Calculated properties

With r2SCAN+D3(BJ)-ATM, we obtain for monoclinic Hg$_2$Zn$_3$MgO$_6$ (#6) a formation energy of -1.40 eV/atom.
With vdW-DF3-opt1, we obtain for tetragonal InCsTe$_2$ (#119) a formation energy of -0.72 eV/atom.
With HSE, we obtain for tetragonal MoW$_2$ (#123) a formation energy of 0.00 eV/atom.
Calculations on trigonal In$_2$Al$_4$P$_3$Bi$_3$ (#156) with OFR2 (remark: doubtful: it includes the strain energy of another functional's geometry) yield a formation energy of -0.16 eV/atom.
With GGA-PBEsol, we obtain for tetragonal InTi$_2$YC (#123) a formation energy of -0.49 eV/atom.
With HSE, we obtain for cubic CuCdSb (#216) a formation energy of -0.07 eV/atom.
Calculations on trigonal Al$_5$InAsSb$_5$ (#156) with PET-OMat-S+D3(BJ) (machine-learned potential) yield a formation energy of -0.09 eV/atom.
Calculations on hexagonal TiTaN$_2$ (#189) with rMS-RPBEl yield a formation energy of -1.12 eV/atom.